Simulation summary

the protonolysis reaction GeH₃OH(g) + H₂O(g) → GeH₂(OH)₂(g) + H₂(g) was studied in ωB97X-D3(BJ), where its bond length r(Ge–H) (reactant 1, reacting bond) equals 1.54 Å, its Mayer bond order of the reacting Ge-H bond in the first reactant equals 0.94, its Ge Hirshfeld charge (first reactant) equals 0.38 e, its bond distance d(H–O) (reactant 2, reacting bond) equals 0.96 Å and its Mayer bond order in reactant 2 of the H–O bond involved in the reaction equals 1.00.
Within r²SCAN, an O atom (bonded to 1 Ga and 2 Zn; 3.88 Å from the defect) at interstitial H (charge +1; as a hydroxyl; nearest metals Zn at 2.3 Å, Zn at 2.3 Å, Zn at 2.5 Å, Zn at 2.6 Å and Zn at 2.6 Å) in amorphous Ga-Zn-O with Ga:Zn = 1:5 (remark: such values missed their lab check; a learned potential made the glass) is found to have a NQCC C_Q for ¹⁷O of 3.77 MHz and an asymmetry parameter of the nuclear quadrupole interaction of 0.82.
The etch step *InF + F2(g) → *InF-F + F (on 1 P), where F is shared with In (F2 splitting its F-F bond; once the site has reacted with 1 F2) on bare InP(110) surface (1.47 nm² cell) was studied in HSE06-D3(BJ)//r²SCAN+rVV10 (remark: not checked against measurements), where its adsorption energy of the reactant in the initial state, negative when bound equals -0.01 eV and its reaction energy from the separated reactants to the product equals -5.73 eV.
F-43m ZnTe containing 5.6×10²⁰ cm⁻³ of Sb_Te defects (3.12% of Te sites) (periodic array of neutral dopants, at the undoped r2SCAN+rVV10 lattice, no spin-orbit coupling) was studied in r²SCAN (remark: not checked against measurements), where its εv − εF equals 0.137 eV and its EC − EF equals 1.910 eV.
Within HISS, F_O in amorphous In-Ga-Zn-O (In:Ga:Zn = 4:1:1) (mean over sites) (remark: a learned potential made the glass; not checked against measurements; a lower hop is often missed; one hop doesn't show how mobile it is) is found to have a minimum F jump barrier, charge state +1 of 1.71 eV.
Phosphorus on the carbon sublattice at a threading edge dislocation with b = 1/3⟨11-20⟩ in SiC (P6₃mc) (4H polytype, Burgers vector 1/3⟨11-20⟩, line along [0001], glide plane (1-100), lowest core structure found, one defect per 10.1 Å of line) was studied in HSE06 on r²SCAN geometries (remark: the same calculation in r2SCAN missed its lab check in Si; may not be converged with the cell's size; a better reconstructed core would probably bind less), where its dislocation binding energy for a Fermi level 0.97 eV above the valence band maximum, positive if attractive equals 3.82 eV and its dislocation binding energy for a Fermi level 1.89 eV above the valence band maximum, positive if attractive equals 4.30 eV.
the decomposition step of surface-bound cyclic CCHCH(O)CHCH to cyclic CCHCHCHCH plus adsorbed O on Pt(111) was studied in rev-vdW-DF2 (remark: this method missed its lab check), where its activation barrier relative to the adsorbed reactant equals 0.97 eV.
Within ωB97M-V/C-PCM//B3LYP-D4, acid hydrolysis of the Si–F bond in Si(OH)₃-F by aqueous H₃O⁺ (2 further explicit waters, etchant at 1 mol/L, associative path) (remark: this method missed its lab check; the change with temperature is unreliable; probably too high, as the hydronium must stay beside the bond) is found to have a per-bond log10 TST rate (rate in s⁻¹) for 1 M etchant at T = 80 °C of -1.5 and a per-bond log10 TST rate (rate in s⁻¹) for 1 M etchant at T = 160 °C of -0.3.
A complex of C at the O position and C at the O position (C(O)–C(O)) in monoclinic ZrO₂ (charge -1, spin 1/2, on the O site with 4 Zr at a mean 2.21 Å and the O site with 3 Zr at a mean 2.09 Å, about C1 symmetry, nucleus: Zr with 6 O at 2.03 to 2.51 Å and 1 C at 2.26 Å, 2.26 Å from the atom with the most spin) was studied in DD-PBE0 on HSE06 geometries (remark: hardly checked against measurements for such a metal; this charge is never the stable one; the orbital term is left out, and may be large; the isotropic part lacks core polarization), where its ⁹¹Zr anisotropic hyperfine coupling constant b (A∥ = a + 2b) equals 3.56 MHz.
Within rev-vdW-DF2, the reaction CHCCH* → CHC* + CH* on Hf/N-terminated HfN(100) (remark: the saddle is mainly another motion than the bond's breaking) is found to have a dTS(C–C) of the breaking bond of 2.66 Å, a TS imaginary mode frequency with a frozen slab (absolute value) of 22 1/cm, a transition-state net Bader charge of the adsorbate of -1.79 e and a ΔZPE‡ (forward) of -0.10 eV.
A complex of Mg at the Si position and Al at the Si position (Mg(Si)–Al(Si)) in beta-Si₃N₄ (in its lowest form at each charge) was studied in HSE (remark: the pair may not be bound; the supercell may bias an open shell's anisotropy; not checked against measurements), where its change in defect formation energy at -1.5% volumetric strain under hydrostatic deformation, charge state -2, Fermi level at the VBM equals 356 meV, its change in defect formation energy at +1.5% volumetric strain under hydrostatic deformation, charge state -2, Fermi level at the VBM equals -357 meV, its strain-induced shift in formation energy under -2% in-plane biaxial strain on (001), q = -2, EF = E_VBM equals 640 meV, its strain-induced shift in formation energy under +2% in-plane biaxial strain on (001), q = -2, EF = E_VBM equals -744 meV, its strain-induced shift in formation energy for the lowest-energy defect orientation, uniaxial stress along [100], -1% strain, q = -2, EF = E_VBM equals 40 meV and its strain-induced shift in formation energy for the lowest-energy defect orientation, uniaxial stress along [100], +1% strain, q = -2, EF = E_VBM equals -164 meV.
Within r²SCAN+rVV10//rev-vdW-DF2, the reaction ZrHCpCl2* + H* → ZrCpCl2* + H2* on Al-terminated D023-ZrAl3(110) (remark: the same calculation in rev-vdW-DF2 missed its lab check; a lower minimum lies just before the saddle) is found to have an Ea relative to separately adsorbed reactants of 1.53 eV.
Within r²SCAN+rVV10, the band of the C-H stretch of CH3 bonded to N (2 modes per cell) at the reacting site after the step O-HfCl3* + Me2NNH2 → O-HfCl2(NHNMe2)* + HCl (earlier: HfCl4 binds at O-H and loses Cl as HCl) on hydroxylated α-cristobalite SiO₂(101) (single silanols, 4.9 OH/nm²) (1.6 nm² cell) (remark: the product may have lower forms) is found to have an average bond length for the stretching mode of 1.092 Å and a Cartesian interatomic force constant along the bond of 30.3 eV/Å².
Within r²SCAN-D4//ωB97X-D3(BJ), the vapor-phase oxidative addition (OA) step Co(CO)₃ + CH₃OH → CoH(CH₃O)(CO)₃ (remark: the same calculation in ωB97M-V missed its lab check on transition metals' reaction enthalpies; the path may end in a higher isomer of the product) is found to have a reaction enthalpy ΔHr (298 K) of 11.7 kJ mol⁻¹.
an N vacancy with added H near the interface of h-BN on monolayer WSe₂ (1.9 Å into the h-BN from interface 1) was studied in r²SCAN+rVV10 (remark: one site in one model; shallow levels aren't counted; includes a wider rearrangement of the stack; its depth differs with its charge), where its most stable charge state from VBM to CBM of ML WSe₂ equals 0.00 e.
Within r²SCAN+rVV10, a vacuum-separated HfO₂ (111) slab containing 6 cation layers and constructed from the monoclinic structure (space group P21/c) (bare, doped with 1 Al for Hf and 1 interstitial H per 49 Å² cell, dopants in the outermost cation layer) (remark: not checked against measurements) is found to have an energy to incorporate Al from α-Al₂O₃ and H₂O while expelling monoclinic HfO₂ of -0.083 eV per Al and a change in the vacuum level difference across the slab relative to the undoped slab (surface closer to the dopants minus surface farther away) of -0.53 eV.